monoclinic Ag2As2S7 (#12), with the lattice vectors of Ag2P2S7 by TPSS => computed band gap 0.0 eV
monoclinic ordered Al0.5Ga0.5Te (#8), -3% (001) biaxial strain by HSE06+D3 => computed band gap 1.6 eV
Ba2UCrO6 (P4/mmm), P4/mmm order with 33% unlike pairs by hybrid DFT (HSE06) => computed band gap 2.9 eV
monoclinic RhSbSe4 (#12) by rev-vdW-DF2 => computed band gap 0.0 eV
triclinic C6H6N2O2Te (#2), external pressure of 0.5 GPa by rVV10 => computed band gap 1.9 eV
WSe3O12 (C2) by N12 => computed band gap 0.2 eV
tetragonal MgNi5Sn (#123), with the lattice vectors of MgPd5Sn by DFT-PBEsol => computed band gap 0.0 eV
tetragonal NbW7 (#123) by HISS+SOC => computed band gap 0.0 eV
rhombohedral Ga5N4Sb (#160) by rev-vdW-DF2 => computed band gap 0.0 eV
monoclinic K2PbCl4 (#12), +1.6% biaxial strain in (001), no Poisson relaxation by DFT-PBEsol => computed band gap 3.2 eV
Ti (P6/mmm), +1% uniaxial strain along [0001] by hybrid DFT (HSE06) => computed band gap 0.0 eV; vs observed: unstrained Ti (hexagonal): band gap = 0 eV (a metal, no gap)
tetragonal Li2TlNbO4 (#121) by DD-r2SCANH => computed band gap 5.2 eV
tetragonal Ag2MnGeSe4 (#121) by DFT (LDA) => computed band gap 0.0 eV
orthorhombic AlOBr (#59) by PBEsol+D3(BJ) => computed band gap 4.1 eV
Sr3V2O8 (R-3m), +1.5% uniaxial strain along [1-100] by rSCAN => computed band gap 4.0 eV; vs observed: unstrained Sr3V2O8 (rhombohedral, R-3m): optical gap = 3.85 eV (fundamental absorption boundary, optical absorption)
monoclinic Cu4HgSn (#12) by DFT (r2SCAN) => computed band gap 0.0 eV